Ca2ScPt7P3 (I-4m2), (001) surface | r2SCAN | specific surface energy 1.3 J/m²